KNi2F7 (Cmmm) / PBE+U / total magnetic moment per atom: 0.00 μB/atom